Within r2SCAN, RhIrPt6 (P4/mmm, tetragonal) is found to have an absorption of a small sphere in water (400 to 700 nm) of 9.1 μm²/μm³ and an absorption of a small sphere in water (700 to 1350 nm) of 1.7 μm²/μm³.
Within r2SCAN, Y3Mg3Pd2Au (P-62m, hexagonal) is found to have an absorption of a small sphere in water (400 to 700 nm) of 24 μm²/μm³ and an absorption of a small sphere in water (700 to 1350 nm) of 5.7 μm²/μm³.
Within r2SCAN, Ta2GaSb3 (P-4m2, tetragonal) is found to have an absorption of a small sphere in water (400 to 700 nm) of 6.6 μm²/μm³ and an absorption of a small sphere in water (700 to 1350 nm) of 3.2 μm²/μm³.
Within r2SCAN+rVV10, La6SiAs2S3 (C2/m, monoclinic) is found to have an absorption of a small sphere in water (400 to 700 nm) of 12 μm²/μm³ and an absorption of a small sphere in water (700 to 1350 nm) of 14 μm²/μm³.
CuTi4S8 (F-43m, cubic) was studied in r2SCAN, where its absorption of a small sphere in water (400 to 700 nm) equals 16 μm²/μm³ and its absorption of a small sphere in water (700 to 1350 nm) equals 5.2 μm²/μm³.
TiCoNi2 (I4/mmm, tetragonal) was studied in r2SCAN, where its absorption of a small sphere in water (400 to 700 nm) equals 7.5 μm²/μm³ and its absorption of a small sphere in water (700 to 1350 nm) equals 3.1 μm²/μm³.
Within r2SCAN, EuAuIn4 (Cmcm) is found to have an absorption of a small sphere in water (400 to 700 nm) of 13 μm²/μm³ and an absorption of a small sphere in water (700 to 1350 nm) of 3.4 μm²/μm³.
Sc5Pd4Zn (P4/mmm, tetragonal) was studied in r2SCAN, where its absorption of a small sphere in water (400 to 700 nm) equals 29 μm²/μm³ and its absorption of a small sphere in water (700 to 1350 nm) equals 6.9 μm²/μm³.